Computed values

Si(100)(2×1) with two Cl atoms per dimer (one on each Si), etch step (*Si)2(*SiCl)SiCl + HCl(g) → (*Si)2SiCl2 + *SiHCl (HCl breaking the Si-Si dimer bond; doped with As; As in place of a subsurface Si, two bonds from the site), in-plane cell area of 1.18 nm² by r²SCAN+rVV10 (remark: this method missed its lab check on barriers; a lower path may exist; a state is metallic, and so sensitive to the k-mesh; for very heavy doping, and the dopant's effect is uncertain by about 0.1 eV) => activation energy from the adsorbed state 1.71 eV, ΔE‡ measured from the separated reactants 1.55 eV, reverse activation energy 1.60 eV, overall activation barrier ΔE‡ (largest uphill difference between any state and a subsequent one) 1.71 eV
a-In-Zn-O (cation ratio In:Zn = 1:5), In atom (bonded to 6 O at 2.06 to 2.55 Å), defect-free quenched configuration #3 by r²SCAN (remark: such values missed their lab check, which had only other elements; a learned potential made the glass) => quadrupole coupling constant C_Q of ¹¹⁵In 180 MHz, EFG asymmetry parameter η 0.68
Al_Si near the interface of SiO2 with the polar (0001) and (000-1) faces of 4H-SiC, 3.2 Å inside 4H-SiC from interface 1, SiO2/4H-SiC on the (0001) Si face by HISS (remark: one site in one model; shallow levels aren't counted) => stable charge state at the VBM of 4H-SiC 0.00 e, thermodynamically stable charge state with the Fermi level at the 4H-SiC CBM -1 e
(2×1)-O on W(110), 0.5 ML, threefold hollow adsorption, band of the W-O stretch of O bonded to Hf and two W (one mode per cell) at the reacting site after the step HfCl4 → HfCl3* + Cl*, simulation cell of 1.1 nm² by r²SCAN+rVV10 (remark: such values missed their lab check in r2SCAN+rVV10; the product may have lower forms) => harmonic frequency 422 cm-1
gallium-doped Hf0.75Zr0.25O2 in the polar Pca2_1 phase, Ga on 6.25% of cation sites with compensating V_O on 1.56% of O sites, zero pressure, single Hf23Zr7Ga2O63 SQS realization, uniform (no nucleation or domain walls) switching via Pbcm with through-plane O displacement past the cations by LDA (remark: not checked against measurements) => ΔEsw (switching barrier) 141.7 meV per formula unit, energy of the polarization-reversed state with respect to the starting state, for a fixed dopant arrangement 5.2 meV per formula unit, ferroelectric polarization Ps along c, half of the total reversal 2P_s 70.1 μC/cm2
single-layer MoS2 loaded with 5.7 nm⁻² of added F, recoil ejection of MoF6S2 from the surface, MoF6S2 with 1 Mo-S bond to the surface given 0.5506 eV of translational energy straight out along the normal, its Mo starting 2.59 Å under the highest atom, single run in a 1.40 nm² cell at 0 K by r²SCAN molecular dynamics => normal kinetic energy of MoF6S2 at 86.5 fs 0.40 eV, normal kinetic energy of MoF6S2 at 191.11 fs 0.24 eV, normal kinetic energy of MoF6S2 at 338.22 fs 0.12 eV
zircon (ZrSiO4), complex of a fluorine dopant on an oxygen site and a phosphorus dopant on a silicon site, charge +1, spin 1/2, about Cs symmetry, nucleus: Si with 4 O at 1.63 to 1.65 Å, 2.72 Å from the atom with the most spin by r²SCAN on HSE06 geometries (remark: this charge is never the stable one; the isotropic part lacks core polarization) => isotropic hyperfine constant a(²⁹Si) 17.4 MHz, b(²⁹Si) (A∥ = a + 2b) -0.87 MHz
a bilayer of GaSe-type GaInTe2 (Te-Ga-In-Te from the bottom) midway between AbbA BaaB and AbbA CbbC stacking, sites lettered from the bottom, anions in capitals by optB86b-vdW (remark: not checked against measurements; sensitive to the choice of valence shells) => E_rel vs. AbbA BaaB stacking 19.51 meV per unit cell, distance from the top atomic plane of the lower layer to the bottom atomic plane of the upper layer 3.469 Å
a-Ga-Zn-O (cation ratio Ga:Zn = 1:1), O atom (neighbours Ga at 1.81 Å (which has 4 O), Zn at 1.85 Å (4 O), Zn at 1.91 Å (4 O)), quenched sample no. 8, free of defects, convolved with a 1 eV broadening function, energies calibrated on the observed peak of ZnO by LAK with a full core hole on r²SCAN geometries (remark: not checked against measurements; a learned potential made the glass) => X-ray absorption cross-section σ at O K-edge peak 1 of 3 1.10 Mb, O K-edge XAS intensity at the top of peak 2 of 3 (as a cross section) 0.56 Mb, peak absorption cross section σ_peak at the oxygen K edge (3rd peak out of 3) 0.48 Mb
perovskite BaZrO3 with 1 La for Ba and 1 N for O in 8 formula units, lowest arrangement found, stress-free, space group C2, pseudocubic axes a ≤ b ≤ c, single domain at 0 K and fixed strain by r²SCAN+rVV10 with PBEsol's Born charges and ε∞ (remark: not checked against measurements; functionals disagree on whether it's polar) => a-axis relative permittivity between −1 and +1 MV/cm 58.6, induced polarization along the a axis at 1 MV/cm for the stiffer field polarity 4.96 μC/cm2, energy stored per unit volume at 1 MV/cm along a, in the less easily polarised sense 2.36 J/cm³, P_ind at 1 MV/cm along the more polarizable of +a and −a 5.24 μC/cm2, volumetric energy density on charging to 1 MV cm⁻¹ in the dielectrically softer sense along a 2.55 J/cm³
a-InGaZnO4 at a low density of 5.53 g/cm³, O atom (of a hydroxyl; neighbours Ga at 1.91 Å (which has 4 O), In at 2.08 Å (5 O); H at 0.989 Å; 0.99 Å from the defect) at interstitial H (charge +1; as a hydroxyl; nearest metals Ga at 2.4 Å, Ga at 2.5 Å, In at 2.7 Å, Ga at 2.8 Å and In at 3.5 Å), convolved with a 1 eV broadening function, energies calibrated on the observed peak of ZnO by r²SCAN with a full core hole (remark: not checked against measurements; a learned potential made the glass) => X-ray absorption cross-section σ at O K-edge peak 1 of 2 0.97 Mb, O K-edge XAS intensity at the top of peak 2 of 2 (as a cross section) 1.44 Mb
amorphous In-Ga-Zn oxide (In:Ga:Zn = 1:2:1), In atom (bonded to 7 O at 2.13 to 2.59 Å), defect-free, quenched sample 5 by r²SCAN (remark: such values missed their lab check, which had only other elements; a learned potential made the glass; the sign means little, as η is near 1) => quadrupole coupling constant C_Q of ¹¹⁵In -198 MHz, EFG asymmetry parameter η 0.97
fluorinated (-111) facet of m-ZrO2 carrying 18.0 F per square nanometre, reaction Zr* + 4 F* + 2 SiBr4(g) → Zr vacancy + ZrF2Br2(g) + 2 SiFBr3(g) at a top Zr atom (originally bonded to 6 F; already out on the surface, 6.4 Å from its lattice site), surface: rebuilt, cell area: 1.33 nm² by ωB97M-V//r²SCAN+rVV10 (remark: r2SCAN+rVV10 missed its lab check on which materials etch; the surface has many rebuilt forms, and lower ones may exist; the surface is metastable, as it has a lower form) => total reaction energy per atom removed 1.89 eV
InP in F-43m, As substituting for P at the P core of a 30° Shockley partial, Burgers vector 1/6⟨112⟩, line along ⟨110⟩, glide plane (111), core structure: glide set, with its core atoms paired along the line, one defect per 16.7 Å of line by HSE06 on r²SCAN geometries (remark: the same calculation in r2SCAN missed its lab check in Si) => dislocation binding energy for a Fermi level 0.55 eV above the valence band maximum, positive if attractive 0.09 eV, dislocation binding energy for a Fermi level 1.29 eV above the valence band maximum, positive if attractive 0.10 eV
DB_In (back bonds to 2 P + 1 O) near the Al2O3/InP interface on the In-terminated (001) face of InP, 0.5 Å into the InP from interface 1, the upper cation-terminated (001) face of InP against Al2O3, total charge 0, reaction: In• + HCl → In-Cl + H by r²SCAN (remark: one path at one site in one model; the released atom ends up bonded, not free; a higher saddle may be missing; not checked against measurements) => apparent activation energy relative to the separated neutral dangling bond and gas-phase HCl 0.44 eV
amorphous In-Ga-Zn oxide (In:Ga:Zn = 1:3:6), O atom (neighbours Zn at 1.92 Å (which has 3 O), Zn at 1.99 Å (3 O), Zn at 2.01 Å (4 O), Zn at 2.09 Å (4 O); 2.86 Å from the defect) at an O vacancy holding one H (charge -1; as H on metal; the missing O was bonded to 1 Ga and 2 Zn; nearest metals Ga at 1.8 Å, Zn at 1.9 Å, Zn at 2.5 Å, Ga at 2.9 Å and Zn at 3.4 Å) by r²SCAN (remark: such values missed their lab check; a learned potential made the glass; it may ionize in a larger cell; metals trap two of the electrons, and in HSE06 such forms are almost never as stable as charge +1) => ¹⁷O quadrupolar coupling constant C_Q -3.35 MHz, EFG asymmetry parameter η 0.19
one adsorbed Bi atom on an Ru(0001) substrate by GGA-PBEsol (remark: the same calculation in r2SCAN+rVV10 missed its lab check on barriers) => hopping barrier along the easiest diffusion direction 0.109 eV
(101)-oriented alpha-cristobalite SiO2 with a silanol number of 4.9 OH/nm2 (all single silanols), reaction O-ZnCl* + H2O → O-Zn(OH)* + HCl (co-reactant's ligand exchange; following O-H* + ZnCl2 → O-ZnCl* + HCl; the grafted Zn is bonded to one O and one OH of the surface), simulation cell of area 1.63 nm² by r²SCAN+rVV10 => energy of the slab's highest occupied state with respect to vacuum prior to reaction -7.90 eV, E_LUMO of the slab vs. vacuum (before the step) -2.11 eV, μz(TS) − μz(initial surface) per cell with z pointing out of the surface -0.18 e Å
surface reaction SiI2OCH3* → CH3O* + SiI2* on the Si termination of HfSi(210) indexed with b < c < a by harmonic transition-state theory on r²SCAN+rVV10//rev-vdW-DF2 (remark: the same calculation in rev-vdW-DF2 missed its lab check on barriers) => log10 of the forward rate coefficient in s⁻¹ at 200 °C 5.1, log10 of the forward rate coefficient in s⁻¹ at 300 °C 6.5, log10 of the forward rate coefficient in s⁻¹ at 400 °C 7.5, 300 °C reverse rate constant per site at unit coverages, log10(k/s⁻¹) 4.8
O vacancy near the interface of amorphous SiO2 on monolayer MoS2, distance to interface 2 = 6.5 Å, in a-SiO2, Si coordination number 2 by TASK (remark: one site in one model; shallow levels aren't counted) => thermodynamically stable charge state over the entire 1L-MoS2 band gap 0.00 e
fcc Ni, complex of zirconium on a lattice site and a monovacancy, ground-state configuration along the migration path by RPBE (remark: this method missed its lab check) => algebraically smallest eigenvalue of Pij, the elastic dipole tensor (positive if the crystal expands) 1.0 eV, second-largest principal component of the elastic dipole tensor (positive if the defect expands the lattice) 7.2 eV, P1 (elastic dipole principal values ordered P1 ≥ P2 ≥ P3, positive for dilatation of the crystal) 8.2 eV
zinc-blende SiGe in F-43m, Ga on Si's site next to Ga on Si's site, an ordered alloy, charge -1, spin 1/2, about C2v symmetry, nucleus: Ge with 3 Si at 2.39 to 2.40 Å and 1 Ga at 2.45 Å, 3.92 Å from the atom with the most spin, mean of 2 alike by HSE06 (remark: the cell is far too small for this state; the isotropic part lacks core polarization) => ⁷³Ge A-tensor principal component with the smallest absolute value -4.34 MHz, intermediate-magnitude principal value of the ⁷³Ge hyperfine tensor -4.62 MHz, largest-magnitude principal value of the ⁷³Ge hyperfine tensor -15.5 MHz
TiN(111)/t-HfO2(100)/TiN(111) capacitor (P42/nmc film, N-terminated electrodes) under short-circuit boundary conditions, 8 cation planes, clamped to the polar-phase lattice, pseudocubic indexing, fourfold axis in-plane along the polar phase's long axis, rock-salt TiN electrodes lattice-matched to the film, ideally abrupt, monodomain by LDA on r²SCAN+rVV10 geometries (remark: not checked against measurements; an electrode reconstructed) => out-of-plane electric field strength in the film 0.3 MV/cm
product complex of the gas-phase ligand exchange WCl6 + Al(N(CH3)2)3 → W(N(CH3)2)Cl5 + Al(N(CH3)2)2Cl, total electron spin 0 by r²SCAN-D4//ωB97X-D3(BJ) (remark: not checked against measurements) => H − H(separated reactants) at 298 K -168.7 kJ mol⁻¹